Computed values

(110) cubic MgLaZnIn surface (F-43m), 7.7-Å-thick slab by HSEsol => computed band gap 0.00 eV
Cd2MnSbO6 (C2/m), Zn substituting for Cd, 1 in 8 by HSE (remark: not the ground state) => computed widest gap near the Fermi level 2.765 eV, computed gap between filled and empty levels 2.765 eV, net spin moment of the cell 16 μB, largest spin moment on one atom 3.517 μB
(100) perovskite LaYO3 surface, 6.0-Å-thick slab by HISS => electron affinity 1.75 eV
(100) tetragonal CsAgCl2 surface, 12.4-Å-thick slab by HSEsol => electron affinity 2.57 eV